ZnCd2HgS4 (#121) by DFT (r2SCAN) => onset of strong absorption (10 per μm) 2.756 eV, reflectance at 589 nm 21.01 %, refractive index at 589 nm 2.664, extinction coefficient at 589 nm 0.255, refractive index at 193 nm 2.309, extinction coefficient at 193 nm 1.748